First-principles data

Formula	Symmetry	System	Functional	Remark	Result
mercury rhodium fluoride HgRhF$_{6}$	No. 148	antimony dopant on a mercury site, 1 in 4	HLE16	-	net spin magnetic moment per cell 2.998 μ_B; maximum local spin moment 0.688 μ_B
intermetallic Mg$_{3}$Y$_{3}$Zn$_{2}$Al	-	(10$\bar{1}$0) slab, about 13 Å thick (on the ordered crystal's own axes), with Gd for the outermost Y	r²SCAN	-	electronic DOS in a window of about ±0.2 eV centered on the Fermi energy 0.630 states/eV per atom; spin polarization near E$_{F}$ 8.44 %; maximum local spin moment 7.412 μ_B
titanium gallium carbide Ti$_{3}$GaC	No. 65	neutral native gallium interstitial, 30-atom cell	r²SCAN	-	maximum displacement of a host atom from its unrelaxed position 0.537 Å
In$_{3}$Ga$_{2}$AlP$_{4}$Sb$_{2}$	No. 8	-	r²SCAN	-	mixing energy relative to In$_{5}$AlP$_{4}$Sb$_{2}$ and Ga$_{5}$AlP$_{4}$Sb$_{2}$ in the Cm structure 25.41 meV per atom
zirconium palladium aluminum antimonide Zr$_{2}$Pd$_{2}$AlSb	No. 122	-	HSE06	doubtful: it includes the strain energy of another functional's geometry	ΔE$_{f}$ -0.95 eV atom⁻¹
intermetallic Ta$_{5}$Nb	No. 166	-	HSE06	-	longitudinal wave velocity of the polycrystalline aggregate 4.399 km/s; isotropic aggregate V$_{S}$ 2.048 km/s; θ$_{D}$ from the mean sound velocity 259.5 K
Ba$_{2}$Ag$_{2}$Al$_{2}$Ga$_{3}$Sn	No. 5	-	r²SCAN	-	ΔE$_{f}$ -0.40 eV atom⁻¹
BaMnAs2O8	C2/m	-	PBEsol	not the ground state	maximum local spin moment 2.462 μ_B